## amorphous In-Ga-Zn oxide (In:Ga:Zn = 3:2:1), In atom (bonded to 5 O; 3.05 Å from the defect) at an O vacancy (charge 0; the missing O was bonded to 2 In and 1 Ga; nearest metals In at 1.7 Å, In at 1.8 Å, Ga at 2.4 Å, In at 3.0 Å and Ga at 3.4 Å)
r²SCAN results
remark: such values missed their lab check, which had only other elements; a learned potential made the glass
C_Q(¹¹⁵In): 233 MHz
electric field gradient asymmetry parameter: 0.74

## In$_{2}$O$_{3}$ in the amorphous phase, In atom (bonded to 6 O; 2.29 Å from the defect) at an O vacancy (charge +2; the missing O was bonded to 4 In; nearest metals In at 2.1 Å, In at 2.2 Å, In at 2.3 Å, In at 2.7 Å and In at 3.5 Å)
LAK on r2SCAN geometries results
remark: such values missed their lab check, which had only other elements; a learned potential made the glass; the structure isn't a minimum in HSE06; includes a lasting rearrangement of the glass
C_Q(¹¹⁵In): -192 MHz

## InGaZnO$_{4}$ in the amorphous phase, In atom (bonded to 6 O; 3.26 Å from the defect) at interstitial H (charge -1; as a hydroxyl; nearest metals Ga at 2.3 Å, In at 2.8 Å, In at 2.9 Å, In at 3.2 Å and In at 3.3 Å)
r²SCAN results
remark: such values missed their lab check, which had only other elements; a learned potential made the glass; it may ionize in a larger cell; metals trap two of the electrons, and in HSE06 such forms are almost never as stable as charge +1
C_Q(¹¹⁵In): -143 MHz
electric field gradient asymmetry parameter: 0.81

## amorphous In-Ga-Zn oxide (In:Ga:Zn = 10:1:1), In atom (bonded to 6 O; 3.87 Å from the defect) at an O vacancy holding one H (charge -1; as H on metal; the missing O was bonded to 3 In and 1 Zn; nearest metals In at 1.7 Å, In at 2.0 Å, In at 2.3 Å, In at 3.5 Å and In at 3.9 Å)
LAK on r2SCAN geometries results
remark: such values missed their lab check, which had only other elements; a learned potential made the glass; it may ionize in a larger cell; metals trap two of the electrons, and in HSE06 such forms are almost never as stable as charge +1
C_Q(¹¹⁵In): -229 MHz

## a-InGaZnO (In:Ga:Zn = 4:1:1), In atom (bonded to 6 O; 3.58 Å from the defect) at interstitial H (charge -1; as H on metal; nearest metals In at 1.9 Å, In at 2.0 Å, Ga at 2.8 Å, In at 3.0 Å and In at 3.1 Å)
HSE06 on r2SCAN geometries results
remark: such values missed their lab check, which had only other elements; a learned potential made the glass; usually not the lowest form at this charge
C_Q(¹¹⁵In): 84 MHz

## a-InGaZnO (In:Ga:Zn = 2:2:1), In atom (bonded to 5 O at 2.07 to 2.31 Å), defect-free, quenched sample 1
LAK on r2SCAN geometries results
remark: such values missed their lab check, which had only other elements; a learned potential made the glass
C_Q(¹¹⁵In): -224 MHz

## a-InGaZnO (In:Ga:Zn = 3:1:1), In atom (bonded to 4 O and 1 H; to 5 O without the defect; 1.77 Å from the defect) at an O vacancy holding one H (charge -1; as H on metal; the missing O was bonded to 3 In; nearest metals In at 1.8 Å, In at 1.9 Å, In at 2.1 Å, Ga at 3.5 Å and In at 3.7 Å)
LAK on r2SCAN geometries results
remark: such values missed their lab check, which had only other elements; a learned potential made the glass; it may ionize in a larger cell; metals trap two of the electrons, and in HSE06 such forms are almost never as stable as charge +1
C_Q(¹¹⁵In): 79 MHz

## a-InGaZnO (In:Ga:Zn = 2:1:3), In atom (bonded to 5 O; 2.47 Å from the defect) at an O vacancy holding two H (charge +2; as one H on metal and a hydroxyl; the missing O was bonded to 1 In and 3 Zn; nearest metals Zn at 1.7 Å, Zn at 2.2 Å, Zn at 2.2 Å, In at 2.5 Å and Zn at 3.0 Å)
LAK on r2SCAN geometries results
remark: such values missed their lab check, which had only other elements; a learned potential made the glass
C_Q(¹¹⁵In): 385 MHz

## a-InGaZnO (In:Ga:Zn = 4:2:3), In atom (bonded to 6 O; 2.63 Å from the defect) at interstitial H (charge +1; as a hydroxyl; nearest metals Zn at 2.4 Å, In at 2.5 Å, Zn at 2.5 Å, In at 2.6 Å and In at 2.6 Å)
LAK on r2SCAN geometries results
remark: such values missed their lab check, which had only other elements; a learned potential made the glass
C_Q(¹¹⁵In): -138 MHz

## a-InGaZnO (In:Ga:Zn = 2:1:1), In atom (bonded to 6 O; 3.96 Å from the defect) at an O vacancy holding one H (charge -1; as H on metal; the missing O was bonded to 2 In and 1 Ga; nearest metals In at 1.9 Å, Ga at 2.1 Å, In at 2.3 Å, Zn at 2.7 Å and Zn at 3.2 Å)
LAK on r2SCAN geometries results
remark: such values missed their lab check, which had only other elements; a learned potential made the glass; it may ionize in a larger cell; metals trap two of the electrons, and in HSE06 such forms are almost never as stable as charge +1
C_Q(¹¹⁵In): -190 MHz

## amorphous oxide of In and Ga in the atomic ratio 3:1, In atom (bonded to 5 O; 3.79 Å from the defect) at interstitial H (charge +1; as a hydroxyl; nearest metals Ga at 2.4 Å, In at 2.5 Å, Ga at 2.5 Å, In at 2.6 Å and In at 3.3 Å)
HSE06 on r2SCAN geometries results
remark: such values missed their lab check, which had only other elements; a learned potential made the glass
C_Q(¹¹⁵In): -161 MHz

## a-InGaZnO (In:Ga:Zn = 3:1:2), In atom (bonded to 6 O; to 5 O without the defect; 2.78 Å from the defect) at interstitial H (charge -1; as a hydroxyl; nearest metals Zn at 2.3 Å, In at 2.4 Å, In at 2.7 Å, In at 2.8 Å and In at 3.0 Å)
LAK on r2SCAN geometries results
remark: such values missed their lab check, which had only other elements; a learned potential made the glass; metals trap two of the electrons, and in HSE06 such forms are almost never as stable as charge +1; includes a lasting rearrangement of the glass
C_Q(¹¹⁵In): 263 MHz

## amorphous In-Ga-Zn oxide (In:Ga:Zn = 5:1:6), In atom (bonded to 5 O; 3.10 Å from the defect) at interstitial H (charge -1; as a hydroxyl; nearest metals In at 2.6 Å, Zn at 2.6 Å, In at 2.7 Å, Zn at 2.7 Å and In at 2.8 Å)
LAK on r2SCAN geometries results
remark: such values missed their lab check, which had only other elements; a learned potential made the glass; the structure isn't a minimum in HSE06; it may ionize in a larger cell; metals trap two of the electrons, and in HSE06 such forms are almost never as stable as charge +1
C_Q(¹¹⁵In): 172 MHz

## amorphous In-Zn oxide (In:Zn = 1:1), In atom (bonded to 5 O; 2.74 Å from the defect) at an O vacancy holding one H (charge +1; as H on metal; the missing O was bonded to 3 In and 1 Zn; nearest metals Zn at 2.0 Å, In at 2.2 Å, In at 2.2 Å, In at 2.7 Å and Zn at 3.3 Å)
r²SCAN results
remark: such values missed their lab check, which had only other elements; a learned potential made the glass
C_Q(¹¹⁵In): -265 MHz
electric field gradient asymmetry parameter: 0.49

## a-InGaZnO (In:Ga:Zn = 1:1:4), In atom (bonded to 5 O; 3.45 Å from the defect) at interstitial H (charge -1; as H on metal; nearest metals Zn at 1.6 Å, Zn at 2.0 Å, Zn at 2.5 Å, Zn at 2.7 Å and Zn at 3.1 Å)
LAK on r2SCAN geometries results
remark: such values missed their lab check, which had only other elements; a learned potential made the glass; usually not the lowest form at this charge
C_Q(¹¹⁵In): -195 MHz

## amorphous In-Ga oxide (In:Ga = 1:1), In atom (bonded to 5 O; 3.17 Å from the defect) at interstitial H (charge -1; as a hydroxyl; nearest metals Ga at 2.5 Å, In at 2.6 Å, Ga at 2.8 Å, In at 3.2 Å and In at 3.3 Å)
LAK on r2SCAN geometries results
remark: such values missed their lab check, which had only other elements; a learned potential made the glass; metals trap two of the electrons, and in HSE06 such forms are almost never as stable as charge +1
C_Q(¹¹⁵In): -186 MHz